Simulation summary

When Cs3Cu2MnBr8 (space group P-3m1) is calculated with r2SCAN+U+rVV10, the avg. Bader vol. (Cs) is 38.8 Å3, the avg. Bader vol. (Cu) is 15.1 Å3, the avg. Bader vol. (Mn) is 12.0 Å3 and the avg. Bader vol. (Br) is 38.7 Å3.
We ran DFT-r2SCAN on rhombohedral Co<sub>8</sub>FeHf<sub>3</sub> (space group No. 160) and found that its avg. Bader vol. (Hf) is 13.3 Å3, its avg. Bader vol. (Fe) is 13.2 Å3 and its avg. Bader vol. (Co) is 13.1 Å3.
We ran DFT-r2SCAN on tetragonal Ga<sub>5</sub>InMg<sub>4</sub> (space group No. 123) and found that its avg. Bader vol. (Mg) is 6.8 Å3, its avg. Bader vol. (In) is 22.4 Å3 and its avg. Bader vol. (Ga) is 28.6 Å3.
When trigonal Cl<sub>6</sub>IrPbRb (space group No. 163) is calculated with r2SCAN+rVV10, the avg. Bader vol. (Rb) is 28.6 Å3, the avg. Bader vol. (Pb) is 25.6 Å3, the avg. Bader vol. (Ir) is 14.9 Å3 and the avg. Bader vol. (Cl) is 32.5 Å3.
When monoclinic AsCl<sub>6</sub>CuK<sub>2</sub> (space group No. 5) is calculated with r2SCAN+rVV10, the avg. Bader vol. (K) is 21.9 Å3, the avg. Bader vol. (Cu) is 13.2 Å3, the avg. Bader vol. (As) is 14.4 Å3 and the avg. Bader vol. (Cl) is 29.3 Å3.
We ran r2SCAN+rVV10 on RbLiB$_{2}$Br$_{8}$ (space group No. 148) and found that its avg. Bader vol. (Rb) is 28.0 Å3, its avg. Bader vol. (Li) is 4.1 Å3, its avg. Bader vol. (B) is 4.5 Å3 and its avg. Bader vol. (Br) is 34.6 Å3.
We ran r2SCAN+rVV10 on monoclinic Cs<sub>2</sub>LiPaSe<sub>4</sub> (space group No. 10) and found that its avg. Bader vol. (Cs) is 36.7 Å3, its avg. Bader vol. (Li) is 4.3 Å3, its avg. Bader vol. (Pa) is 20.4 Å3 and its avg. Bader vol. (Se) is 38.1 Å3.
When rhombohedral HfN<sub>8</sub>Na<sub>4</sub>U<sub>3</sub> (space group No. 166) is calculated with DFT-r2SCAN, the avg. Bader vol. (Na) is 8.9 Å3, the avg. Bader vol. (U) is 16.2 Å3, the avg. Bader vol. (Hf) is 11.6 Å3 and the avg. Bader vol. (N) is 16.8 Å3.
We ran DFT-r2SCAN on orthorhombic Co<sub>2</sub>La<sub>6</sub>Mg (space group No. 71) and found that its avg. Bader vol. (La) is 31.2 Å3, its avg. Bader vol. (Mg) is 28.2 Å3 and its avg. Bader vol. (Co) is 24.9 Å3.
When SrAu3Zn (space group I4mm) is calculated with DFT-r2SCAN, the avg. Bader vol. (Sr) is 19.2 Å3, the avg. Bader vol. (Au) is 25.8 Å3 and the avg. Bader vol. (Zn) is 14.1 Å3.
When tetragonal Fe<sub>5</sub>TaV<sub>4</sub> (space group No. 123) is calculated with DFT-r2SCAN, the avg. Bader vol. (Ta) is 15.1 Å3, the avg. Bader vol. (V) is 10.7 Å3 and the avg. Bader vol. (Fe) is 14.5 Å3.
When cubic K<sub>6</sub>O<sub>9</sub>S<sub>2</sub> (space group No. 225) is calculated with DFT-r2SCAN, the avg. Bader vol. (K) is 21.2 Å3, the avg. Bader vol. (S) is 3.7 Å3 and the avg. Bader vol. (O) is 18.8 Å3.
When cubic AgCd<sub>3</sub>F<sub>12</sub>K<sub>4</sub> (space group No. 229) is calculated with DFT-r2SCAN, the avg. Bader vol. (K) is 21.3 Å3, the avg. Bader vol. (Ag) is 14.4 Å3, the avg. Bader vol. (Cd) is 13.6 Å3 and the avg. Bader vol. (F) is 16.3 Å3.
We ran r2SCAN+U on orthorhombic Am<sub>2</sub>CrO<sub>7</sub>Sb (space group No. 74) and found that its avg. Bader vol. (Cr) is 8.2 Å3, its avg. Bader vol. (Am) is 17.0 Å3, its avg. Bader vol. (Sb) is 9.1 Å3 and its avg. Bader vol. (O) is 12.6 Å3.
We ran r2SCAN+rVV10 on monoclinic Ba<sub>4</sub>I<sub>3</sub>Rh (space group No. 13) and found that its avg. Bader vol. (Ba) is 32.0 Å3, its avg. Bader vol. (Rh) is 44.5 Å3 and its avg. Bader vol. (I) is 54.4 Å3.
When tetragonal NbPtRu<sub>2</sub> (space group No. 123) is calculated with DFT-r2SCAN, the avg. Bader vol. (Nb) is 11.8 Å3, the avg. Bader vol. (Ru) is 14.9 Å3 and the avg. Bader vol. (Pt) is 17.5 Å3.
When LiBaPmSe3 (space group P21/m) is calculated with r2SCAN+rVV10, the avg. Bader vol. (Li) is 3.5 Å3, the avg. Bader vol. (Ba) is 27.8 Å3, the avg. Bader vol. (Pm) is 19.3 Å3 and the avg. Bader vol. (Se) is 39.3 Å3.
We ran DFT-r2SCAN on TlNdMo2O8 (space group P4/nnc) and found that its avg. Bader vol. (Tl) is 29.4 Å3, its avg. Bader vol. (Nd) is 16.1 Å3, its avg. Bader vol. (Mo) is 10.6 Å3 and its avg. Bader vol. (O) is 15.4 Å3.
When monoclinic InPd<sub>2</sub>Pt<sub>6</sub> (space group No. 12) is calculated with DFT-r2SCAN, the avg. Bader vol. (Pd) is 14.8 Å3, the avg. Bader vol. (Pt) is 16.2 Å3 and the avg. Bader vol. (In) is 13.1 Å3.
We ran r2SCAN+rVV10 on orthorhombic iodine (I) (space group No. 71) and found that its avg. Bader vol. (I) is 40.2 Å3.
We ran r2SCAN+rVV10 on triclinic C<sub>8</sub>H<sub>8</sub>N<sub>2</sub>O (space group No. 2) and found that its avg. Bader vol. (C) is 8.9 Å3, its avg. Bader vol. (H) is 5.6 Å3, its avg. Bader vol. (O) is 17.4 Å3 and its avg. Bader vol. (N) is 17.0 Å3.
When orthorhombic Rh<sub>5</sub>Sb<sub>2</sub>Y (space group No. 71) is calculated with DFT-r2SCAN, the avg. Bader vol. (Y) is 16.0 Å3, the avg. Bader vol. (Rh) is 18.3 Å3 and the avg. Bader vol. (Sb) is 18.6 Å3.
We ran DFT-r2SCAN on monoclinic BiO<sub>13</sub>P<sub>3</sub>Sr<sub>4</sub> (space group No. 11) and found that its avg. Bader vol. (Sr) is 16.6 Å3, its avg. Bader vol. (Bi) is 19.0 Å3, its avg. Bader vol. (P) is 2.8 Å3 and its avg. Bader vol. (O) is 15.7 Å3.
We ran DFT-r2SCAN on tetragonal GeIr<sub>4</sub>Si<sub>3</sub>Y<sub>2</sub> (space group No. 115) and found that its avg. Bader vol. (Y) is 14.4 Å3, its avg. Bader vol. (Ir) is 23.4 Å3, its avg. Bader vol. (Ge) is 13.8 Å3 and its avg. Bader vol. (Si) is 10.7 Å3.
When CaYPd5P2 (space group P4/mmm) is calculated with DFT-r2SCAN, the avg. Bader vol. (Ca) is 11.7 Å3, the avg. Bader vol. (Y) is 14.4 Å3, the avg. Bader vol. (Pd) is 18.6 Å3 and the avg. Bader vol. (P) is 15.5 Å3.
When CoNb2S4 (space group Pnnm) is calculated with DFT-r2SCAN, the avg. Bader vol. (Co) is 10.2 Å3, the avg. Bader vol. (Nb) is 13.2 Å3 and the avg. Bader vol. (S) is 20.1 Å3.
We ran DFT-r2SCAN on MnGa2SeS3 (space group P1) and found that its avg. Bader vol. (Mn) is 14.5 Å3, its avg. Bader vol. (Ga) is 13.0 Å3, its avg. Bader vol. (Se) is 31.8 Å3 and its avg. Bader vol. (S) is 28.8 Å3.
We ran DFT-r2SCAN on SrAlRuO6 (space group P312) and found that its avg. Bader vol. (Sr) is 17.6 Å3, its avg. Bader vol. (Al) is 3.1 Å3, its avg. Bader vol. (Ru) is 8.9 Å3 and its avg. Bader vol. (O) is 14.5 Å3.
We ran DFT-r2SCAN on monoclinic InPd<sub>8</sub>Se<sub>2</sub> (space group No. 8) and found that its avg. Bader vol. (Pd) is 16.4 Å3, its avg. Bader vol. (In) is 15.7 Å3 and its avg. Bader vol. (Se) is 15.9 Å3.
When Ba2Ir (space group C2/m) is calculated with r2SCAN+rVV10, the avg. Bader vol. (Ba) is 40.9 Å3 and the avg. Bader vol. (Ir) is 36.9 Å3.
We ran DFT-r2SCAN on BaAu2GaGe (space group P4/nmm) and found that its avg. Bader vol. (Ba) is 25.2 Å3, its avg. Bader vol. (Au) is 25.8 Å3, its avg. Bader vol. (Ga) is 17.3 Å3 and its avg. Bader vol. (Ge) is 19.4 Å3.
We ran DFT-r2SCAN on LaZn2Al4 (space group Cmmm) and found that its avg. Bader vol. (La) is 23.0 Å3, its avg. Bader vol. (Zn) is 21.8 Å3 and its avg. Bader vol. (Al) is 16.2 Å3.